Simulation summary

Crystal	Case	Theory	Remark	Net Co growth per cycle (100 °C) [atoms/nm²]	Net Si growth per cycle (100 °C) [atoms/nm²]
thermal atomic layer deposition of CoSi2 on Co/Si-terminated CoSi2(110) using Co(Me-amd)2 followed by SiH3Cl	doses: 10 Pa for 2 s then 100 Pa for 10 s, with 5 s purges, Me-amd: N,N'-dimethylacetamidinate	a mean-field microkinetic model on RPBE//rev-vdW-DF2 (worse than guessing on published processes)	this model missed its lab check; the model has no sink for the precursor's carbon, so any that stays limits growth; saturation is unsure, as dense layers rebuild the surface; no growth of CoSi2; that may be false, as this functional puts deposition too far uphill; not yet steady	0.00	0.0077